DFT results

Formula; Symmetry; System; Functional; Remark; Result
SrAuP (11-20) surface; P-6m2, #187; 6.4 Å thick; HSE; -; ionization potential 3.73 eV
MoPt2SiGe2; Pmc21; (010) surface, 9.3 Å film; HSE; doubtful: it includes the strain energy of another functional's geometry; γ_surf 2.67 J/m^2
Fe3B2 (101) surface; P4/mbm, #127; 5.0 Å thick; PET-OMat-S (machine-learned potential); -; γ_surf 2.79 J/m^2
D019 WIr3 (10-10) surface; P6_3/mmc, #194; 19.0 Å thick; LDA; -; electron work function 5.10 eV
Mg2InAl3O8; C2/m, #12; -; PBE0; -; "calculated largest energy gap near the Fermi level 6.098 eV; calculated energy of the lowest unoccupied state relative to the highest occupied state 6.098 eV"
Mg4Rh2Ag3 (10-10) surface; P-3m1, #164; 3.8 Å thick; mBEEF; -; calculated band gap 0.00 eV
Zr3MoRu2Si3; Cm, #8; neutral V_Si defect (next to 1 Mo, 2 Ru and 6 Zr), simulation box of 27 atoms; HSE; -; density of states within about 0.4 eV of the Fermi energy 0.345 states/eV per atom
TaPd (110) surface; P4/mmm, #123; 11.8 Å thick; HSE; doubtful: it includes the strain energy of another functional's geometry; γ_surf 2.48 J/m^2
Pt2CuAl; P4/mmm, #123; Sn_Al defect, on 1 of 8 sublattice sites; r2SCAN+SOC; doubtful: it includes the strain energy of another functional's geometry; substitution energy 1.77 eV
Sc6AlN7; R-3, #148; C_N defect (next to 6 Sc), on 1 of 14 sublattice sites; WC; doubtful: it includes the strain energy of another functional's geometry; substitution energy 4.11 eV
Li7TaO6; R3, #146; Cu_Li defect (site 1 of 3), on 1 of 28 sublattice sites; HSE; -; "calculated largest energy gap near the Fermi level 4.014 eV; calculated energy of the lowest unoccupied state relative to the highest occupied state 4.014 eV"
Mg3CuAl3Ge2; P-62m, #189; -; GGA-PBEsol; -; formation energy per atom -0.19 eV per atom